First-principles data

According to HSE06, rhombohedral PdInAu2Sn2 (space group R3m) has a density of states within about 0.2 eV of the Fermi level of 0.342 states/eV per atom.
According to LDA, hexagonal Cu6GaGe (space group P-6m2) (at the lattice parameters of Cu6SnGe) has a density of states within about 0.2 eV of the Fermi level of 0.319 states/eV per atom.
According to HSE06, Rh2CuAl3 (space group P3m1) has a density of states within about 0.2 eV of the Fermi level of 0.476 states/eV per atom.
According to rVV10, 1T-TaS2 (space group P-3m1) (+1.2% biaxial strain in the (0001) plane) has a density of states within about 0.2 eV of the Fermi level of 0.595 states/eV per atom, a mean Fermi velocity of 4.638 10⁵ m/s, an energy relative to the unstrained cell of 3.338 meV/atom and a mean in-plane stress, positive in tension of 2.087 GPa.
At the r2SCAN+rVV10 level, hexagonal Ru5Cu (space group P-6m2) shows a density of states within about 0.2 eV of the Fermi level of 0.811 states/eV per atom.
According to TPSS, cubic Ca2NiPd (space group Fm-3m) has a density of states within about 0.2 eV of the Fermi level of 0.436 states/eV per atom and a mean Fermi velocity of 4.275 10⁵ m/s.
At the HSE06 level, trigonal Ga2AlBSb4 (space group P3m1) ((0001) plane strained biaxially by +1%) shows a density of states within about 0.2 eV of the Fermi level of 0.026 states/eV per atom, an energy relative to the unstrained cell of 2.167 meV/atom and a mean in-plane stress, positive in tension of 1.311 GPa.
At the r2SCAN+SOC level, orthorhombic MoPt2 (space group Immm) (ε_[010] = -2%, uniaxial) shows a density of states within about 0.2 eV of the Fermi level of 0.599 states/eV per atom, a mean Fermi velocity of 5.046 10⁵ m/s, an energy relative to the unstrained cell of 5.205 meV/atom and a uniaxial stress, positive in tension of -5.421 GPa.
According to r²SCAN, orthorhombic La3P2Se (space group Immm) (at the lattice parameters of La3P2S) has a density of states within about 0.2 eV of the Fermi level of 0.286 states/eV per atom.
At the PBEsol level, orthorhombic NiSi2P3 (space group Imm2) shows a density of states within about 0.2 eV of the Fermi level of 0.234 states/eV per atom, a Drude plasma energy (mean over directions) of 2.735 eV and a resistivity times mean free path, ρλ (mean over directions) of 32.48 10⁻¹⁶ Ω m².
According to WC, Heusler Fe2GaV ((001) plane strained biaxially by -2.25%) has a density of states within about 0.2 eV of the Fermi level of 0.205 states/eV per atom and a mean Fermi velocity of 1.993 10⁵ m/s.
At the r²SCAN level, Ti2AlN MAX phase shows a density of states within about 0.2 eV of the Fermi level of 0.447 states/eV per atom.